Computed values

| Crystal | Case | Theory | Bilayer binding energy [J/m^2] |
|---|---|---|---|
| PtSe2 | sheet, two layers, parallel, Se over Pt | DFT (LDA) | 0.204 |